Σ19(331) grain boundary in Ir with O at interstitial site 1; PET-MAD (a learned potential); grain boundary segregation energy per defect: -1.56 eV; grain boundary energy (GBE): -0.24 J m⁻²; grain boundary excess volume: 0.696 Å
Co Σ11(113) grain boundary with C at interstitial site 1; r2SCAN; grain boundary segregation energy per defect: -0.68 eV; grain boundary energy (GBE): -0.52 J m⁻²; grain boundary excess volume: 0.282 Å; area-specific resistance (ASR): 0.699 fΩ m²
O-doped Mo Σ5(310) GB (tight-site substitution); r²SCAN (on a learned potential's structure, mesh ang: 32); grain boundary segregation energy per defect: -2.32 eV
Σ11(113) grain boundary in Rh with substitutional S at the loose site; PET-MAD (a learned potential, grain ang: 16, relaxed ang: 11); grain boundary segregation energy per defect: -1.05 eV; grain boundary energy (GBE): -0.98 J m⁻²; grain boundary excess volume: 1.19 Å